interstitial H near the interface of amorphous ZrO2 on amorphous Al2O3, 1.7 Å into the amorphous Al2O3 from interface 1, bonded to 1 O at charge +1, bonded to 1 Al at charge -1 | TASK (remark: one site in one model; a metastable level in HSE06; the H stays a proton, with its electrons on the stack's own atoms; the same calculation in HSE06 missed its lab check) | (+1/0) charge transition level above the VBM of amorphous ZrO₂: 4.29 eV | (0/-1) charge transition level above the VBM of amorphous ZrO₂: 2.65 eV